Computed values

Calculations on C2/m In2Si2O7 (110) with a Fm-3m CaF2 (111) overlayer with r2SCAN+rVV10 with HSE06 band edges yield a valence band offset E_v(CaF2) − E_v(In2Si2O7) of -1.75 eV and a conduction band offset E_c(CaF2) − E_c(In2Si2O7) of 2.96 eV. Calculations on a P63/mmc NiAs (10-10)/Fd-3m La2Zr2O7 (110) stack with r2SCAN+rVV10 (remark: this method failed a lab check: work of separation) yield a work of separation of 0.52 J m⁻². Calculations on the junction between GaSb and InAs (substrate: InP0.6875Sb0.3125(001)) with HSE06+SOC yield a conduction band offset E_c(InAs) − E_c(GaSb) of -0.899 eV, a valence band offset E_v(GaSb) − E_v(InAs) of 0.589 eV, a computed energy gap of GaSb of 0.610 eV and a computed energy gap of InAs of 0.300 eV. Measurements on the interface of GaSb with InAs find a conduction band offset of 0.88 eV (in size) and a valence band offset of 0.51 eV (in size, (100) face, InAs grown on GaSb at about 500 C, optical). With r2SCAN+rVV10, we obtain for a P4/nmm ZrS (001)/I4/mmm Y2BiO2 (101) stack a work of separation of 1.01 J m⁻², a closest atomic contact across the interface of 2.20 Å and a contact potential difference V_CPD of 1.11 eV.